- MnV2O4 in No. 227: r²SCAN bulk elastic modulus 177 GPa
- Y2SeS2 in Immm: r²SCAN bulk elastic modulus 55 GPa